Calculated properties

## α-cristobalite SiO2 (101) slab, NH2 coverage 4.9 nm⁻², etch step (*O)SiF3 + HF(g) + HF(g) → *OH + HF(g) + SiF4(g) (HF breaking the last Si-O back bond, with a second HF as the proton's relay; once the site has reacted with 2 HF), 1.63 nm² supercell
HSE06-D3(BJ)//r2SCAN+rVV10 results
remark: not checked against measurements; a proton is already shared or passed in the adsorbed state; other bonds change too; the surface is metastable, as it has a lower form
simultaneous adsorption energy of both reactant molecules (below zero when bound): -1.47 eV

## the aqueous cleavage of the Hf-N bond of Hf(OH)3-NHHf(OH)3 (a cluster model of the oxidised surface of a nitride of Hf) by acid hydrolysis with H3O⁺, 3 further explicit waters, etchant at 1 mol/L, hydrolysis
ωB97M-V/SMD//B3LYP-D4 results
remark: this method missed its lab check; the vibrations don't confirm a saddle; includes the metal's uptake of water; the metal may hold too few waters; forms with a further bridge, which can be much lower, were left out
free energy barrier to Hf–N bond breaking measured from the isolated reactants at 25 °C: -142.5 kJ mol⁻¹

## F-covered Rh(111) at a coverage of 24.1 F atoms/nm², starting from the clean surface, removal of one surface atom as RhF(g), surface unit cell of 0.75 nm²
rev-vdW-DF2//r2SCAN+rVV10 results
remark: not checked against measurements; a rebuilt layer, which a real surface needn't reach; an upper bound; its electronic state is in doubt; r2SCAN+rVV10's magnetism here may be an artefact
removal energy at the easiest site found, with any ligands taken from the surface: 5.71 eV

## gaseous TiCl3(OtBu), name: (tert-butoxo)trichlorotitanium
binary-encounter-Bethe (BEB) theory on G0W0 levels//ωB97X-D3(BJ) results
remark: not checked against measurements
electron collisional ionisation rate coefficient in a Maxwellian plasma with kT_e = 2 eV: 4e-16 m³/s
electron collisional ionisation rate coefficient in a Maxwellian plasma with kT_e = 3 eV: 4.1e-15 m³/s
electron collisional ionisation rate coefficient in a Maxwellian plasma with kT_e = 5 eV: 3.1e-14 m³/s
electron collisional ionisation rate coefficient in a Maxwellian plasma with kT_e = 10 eV: 1.7e-13 m³/s

## 4H-carborundum, gallium substitutional on silicon next to a vacant silicon site, h-site Si next to h-site Si, N↑ − N↓ equivalent to 1 μB with defect charge 0 and 2 μB with defect charge -1, not the ground-state form but a metastable one at charge -1
HSE06 results
remark: the same atoms are lower as another defect; may be a broken-symmetry spin state; the spin is unsure; the pair isn't bound at some charges
mass-weighted displacement ΔQ between charge states 0 and -1: 0.90 amu^½ Å
largest shift in atomic position between the relaxed 0 and -1 charge states: 0.16 angstrom

## a-Si2N2O whose surface holds 1.7 NH2, 3.4 OH and 3.4 NH per nm², surface Si atom (bonded to O and 2 N, and to O of the adsorbate; 1.9 Å below the adsorbate-free surface's top heavy atom) beside adsorbed atomic O, areal coverage of 0.85 per square nanometer
r2SCAN+rVV10 results
remark: one small patch, and a learned potential made the glass; the surface is metastable, as it has a lower form; a bond of the surface opens
r(Si-O): 1.63 angstrom
shortest Si–N bond length: 1.67 angstrom
longest Si–N bond length: 1.75 angstrom
length of the Si-O bond to the adsorbed species: 1.67 angstrom

## the reaction Al(N(CH3)2)3* + RuCl2(CO)3* → Al(N(CH3)2)3Cl* + RuCl(CO)3* on Al/Ru-terminated RuAl(110)
r2SCAN+rVV10//rev-vdW-DF2 results
remark: this method puts whole depositions too far uphill; the slab's lower magnetic state isn't used
ΔE_rxn (species adsorbed separately): -0.52 eV

## hexagonal hafnium diboride [P6/mmm, #191], V_Hf–H complex, H coordinated by 1 B, vacancy formation energy included, H referenced to H2 gas and removed Hf to elemental Hf
r2SCAN results
remark: not checked against measurements
solution energy without ZPE correction: 5.16 eV
solution energy E_sol including zero-point energy: 5.26 eV

## MIM structure with a monoclinic HfO2(010) dielectric, TiN(001) electrodes and 7.5 × 10¹⁴ cm⁻² of excess O, O atom (bonded to 3 Hf at 2.03 to 2.08 Å; 0.2 Å from the defect's centre; 4.2 Å into the monoclinic HfO2(010) from the electrode's outer plane) at an O vacancy (4.1 Å into the monoclinic HfO2(010) from the electrode's outer plane) in a stack
LAK ΔSCF on r2SCAN geometries results
remark: atoms' shifts narrowly missed their lab check; one small model of the interface; includes a wider rearrangement of the stack; atoms move off their sites; the defect has rebonded away from its first site; a lower structure may be missing; the oxide's binding energies are probably too high
O 1s XPS peak position in binding energy (E_F = 0, calibrated to one measured peak): 530.65 eV

## amorphous Ga-Zn-O with Ga:Zn = 1:5, Ga atom (bonded to 4 O; 3.57 Å from the defect) at an O vacancy holding one H (charge +1; as H on metal; the missing O was bonded to 1 Ga and 3 Zn; nearest metals Ga at 1.8 Å, Zn at 2.1 Å, Zn at 2.6 Å, Zn at 2.8 Å and Ga at 3.2 Å)
r2SCAN results
remark: such values missed their lab check; a learned potential made the glass; the sign means little, as η is near 1
⁷¹Ga quadrupolar coupling constant C_Q: 12.6 MHz
η (EFG): 0.98

## bare GaN(10-10), reaction SiH4(g) → SiH3* + H* (dissociative adsorption; SiH3 goes to the N atom and H to the Ga atom) at two top atoms that face each other across a trough (bare Ga and bare N), surface cell area 1.32 nm²
r2SCAN+rVV10 results
change in zero-point energy on adsorption, before reaction: 0.05 eV
change in the product's energy relative to the separated reactants on including ZPE: 0.05 eV

## Al(CH3)2Cl adsorbate on the Al3Sc(111) slab with mixed Al–Sc termination and a pre-existing Cl adlayer of 8.6 atoms/nm², 1.16 nm² surface supercell
RPBE//rev-vdW-DF2 results
remark: the same calculation in rev-vdW-DF2 missed its lab check on clean surfaces; an adsorbed state may be short-lived
adsorption energy, with more negative values meaning stronger binding: 0.19 eV

## planar-constrained layered-hexagonal AlN:As (As on 8.33% of anion sites), Al48N44As4 supercell, cell shape and volume relaxed to zero stress
HSE06 on r2SCAN+rVV10 geometries results
remark: not checked against measurements
VBM position with the wurtzite VBM as zero, anion-aligned: 0.16 eV
conduction band minimum relative to that of the wurtzite phase, anion-aligned: -1.31 eV

## As vacancy near the interface of Al2O3 on cation-terminated In0.5Ga0.5As(001), site 2.0 Å inside In0.5Ga0.5As from interface 1, where the upper (001) face of In0.5Ga0.5As, terminated by cations, meets Al2O3, with 2 Ga and 2 In nearest neighbours
HSE06 results
remark: one site in one model; one charge is only metastable; includes a wider rearrangement of the stack; not converged with the cell's size; this method missed its lab check; includes rebonding
vertical trap level above E_V of In0.5Ga0.5As, charge state -2 → -3: 1.32 eV
structural relaxation energy after vertical charging, q = -2 to q = -3: 0.05 eV
vertical trap level above E_V of In0.5Ga0.5As, charge state -3 → -2: 1.00 eV
structural relaxation energy after vertical charging, q = -3 to q = -2: 0.27 eV
mass-weighted displacement ΔQ between charge states -2 and -3: 5.1 amu^½ Å

## clean (110)-oriented NiAl surface, N atom (in a molecule with no bond to the surface; bonded to 2 C and Ta; N-C 1.44 to 1.45 Å, N-Ta 2.04 Å; one of 4 alike) of intact adsorbed Ta(NMe2)5, areal coverage of 1.08 per square nanometer
r2SCAN on r2SCAN+rVV10 geometries results
Bader effective charge of nitrogen in the ground state: -1.27 e
range of initial-state N 1s core-level shifts among like atoms (max − min): 0.18 eV

## SiBrN(CH3)2(ads) → SiN(CH3)2(ads) + Br(ads) on Si-terminated Mo5Si3(110)
harmonic transition-state theory on optB88-vdW//rev-vdW-DF2 results
remark: the same calculation in rev-vdW-DF2 missed its lab check on barriers
lg(k_fwd/s⁻¹) at 200 °C: 8.7
lg(k_fwd/s⁻¹) at 300 °C: 9.5
lg(k_fwd/s⁻¹) at 400 °C: 9.9
log10 of the reverse reaction rate per site in s⁻¹ at unit coverages and 300 °C: 4.0